Calculated properties

r2SCAN+rVV10 predicts that Ba2PdGa (R3m) has a net magnetic moment of 0.19 μB/atom. r2SCAN predicts that Sc3Mg3Co (Fd-3m) has a net magnetic moment of 0.08 μB/atom. r2SCAN predicts that ScFeCo (Imma) has a net magnetic moment of 1.03 μB/atom. r2SCAN+U gives CrO(PO4) (Pnma) a net magnetic moment of 0.00 μB/atom. r2SCAN gives ZnIrF6 (R-3) a net magnetic moment of 0.12 μB/atom. r2SCAN+rVV10 predicts that V3MoS8 (Cm) has a net magnetic moment of 0.21 μB/atom. r2SCAN+rVV10 predicts that AgPb3Br6Cl2 (C2/m) has a net magnetic moment of 0.08 μB/atom. r2SCAN+rVV10 predicts that C8H12FeK2N12 (R-3) has a net magnetic moment of 0.00 μB/atom. r2SCAN+U predicts that BaMnV2O8 (C2/m) has a net magnetic moment of 0.25 μB/atom. r2SCAN+U predicts that K4PbNp3O12 (Im-3m) has a net magnetic moment of 0.00 μB/atom. r2SCAN gives PaOS (P4/nmm) a net magnetic moment of 0.00 μB/atom. r2SCAN+rVV10 gives Cs3PaCl7 (Cm) a net magnetic moment of 0.09 μB/atom. r2SCAN predicts that CuZn2F6 (P42/mnm) has a net magnetic moment of 0.00 μB/atom. r2SCAN+U+rVV10 gives Cs2CoI5 (I4mm) a net magnetic moment of 0.25 μB/atom. r2SCAN predicts that YSc4Mg (P4/mmm) has a net magnetic moment of 0.13 μB/atom. r2SCAN predicts that MnPt2Al4 (R-3m) has a net magnetic moment of 0.00 μB/atom. r2SCAN+U gives EuCrAmSnO6 (F-43m) a net magnetic moment of 1.00 μB/atom. r2SCAN+rVV10 predicts that NaPu2Cl8 (C2/m) has a net magnetic moment of 0.00 μB/atom. r2SCAN gives Ti2IrIn (P4/mmm) a net magnetic moment of 0.00 μB/atom. r2SCAN gives Cr2N (Pbcn) a net magnetic moment of 0.00 μB/atom. r2SCAN+U gives Ni2CoTeO6 (R3) a net magnetic moment of 0.00 μB/atom. r2SCAN+rVV10 gives Sr2Eu2As2O (I4/mmm) a net magnetic moment of 2.00 μB/atom. r2SCAN gives RbNaPuO3 (P21/m) a net magnetic moment of 0.00 μB/atom. r2SCAN gives La4CoBi (C2/m) a net magnetic moment of 0.00 μB/atom.